First-principles data

formula & symmetry & system & method & remark & theoretical E$_g$ [eV] & measured \\
\hline
trigonal SbAlB$_2$P$_4$ & P3m1, trigonal & same cell size and shape as GaAlB$_2$P$_4$ & HSE12 & - & 0.00 & - \\
monoclinic Sr$_2$Nb$_3$O$_8$ & C2/m, monoclinic & - & DFT-LDA & doubtful: a missing or small moment may come from starting with too little spin, or none & 0.00 & - \\
monoclinic CuNbO$_3$ & P2$_1$/c, monoclinic & -1% (001) biaxial strain & GW (G₀W₀@r2SCAN) & - & 1.16 & unstrained CuNbO3 (phase not stated): band gap = 2.0 eV (approximate) \\
K2NaBi & P63/mmc & - & HSE06 hybrid DFT & - & 0.38 & - \\